Crystal  Space group  Case  Functional  Work function [eV]
(021) orthorhombic Al$_5$Ru$_6$W surface  Cmmm, orthorhombic  terminated by Al over Ru, Al, Ru and W  r²SCAN  4.5
(110) tetragonal SnNi$_2$Tb$_2$ surface  P4/mbm, tetragonal  terminated by Tb over 2 Sn  r²SCAN  3.3
(11$\bar{2}$0) rhombohedral Fe$_{17}$Y$_2$C$_3$ surface  R$\bar{3}$m, rhombohedral  terminated by 2 Fe over Fe  r²SCAN  4.2
(111) cubic MnV surface  Pm$\bar{3}$m, cubic  terminated by V over Mn  r²SCAN  3.4
(10$\bar{1}$1) hexagonal Mn$_2$Ta surface  P6$_3$/mmc, hexagonal  terminated by Ta over 2 Mn  r²SCAN  4.1
(100) tetragonal GaV surface  P4/mmm, tetragonal  terminated by V over Ga  r²SCAN  3.8
(0001) hexagonal Al$_3$CoLu$_2$ surface  P6$_3$/mmc, hexagonal  terminated by half a layer of Lu over Co  r²SCAN  3.5
(20$\bar{1}$) monoclinic Ta$_{12}$O$_{29}$ surface  C2/m, monoclinic  terminated by O (out of TaO) over Ta (out of TaO$_2$), 2 O (out of TaO$_2$), Ta (out of TaO) and 2 O  r²SCAN  3.1
Cu2CdSnSe2S2  Fmm2  (100) surface, ending in CdSnS2 over Cu2Se2  r²SCAN  5.1
(111) CsCl-type AlPd surface  -  terminated by Pd over Al  r²SCAN  4.5
(001) tetragonal Al$_4$Rh$_5$Mn surface  P4/mmm, tetragonal  terminated by Rh over Al  r²SCAN  4.2
Mg9Si5  P63/m  (10-10) surface, ending in 2 Mg over Mg3Si3  r²SCAN  3.7